DFT results

mBEEF gives barium lead aluminum sulfide (BaPbAl4S8) (P422) (remark: doubtful: it includes the strain energy of another functional's geometry) an energy of mixing from BaAl2S4 and PbAl2S4 in the P4/nbm structure of 5.518 meV/atom.